Calculated properties

1. calcium copper chloride (CaCuCl₆) (R3̄, rhombohedral): DFT-r2SCAN (remark: doubtful: it includes the strain energy of another functional's geometry) E_form -1.09 eV/atom
2. InGaWO6 (P-31c): DFT-PBEsol E_form -1.95 eV/atom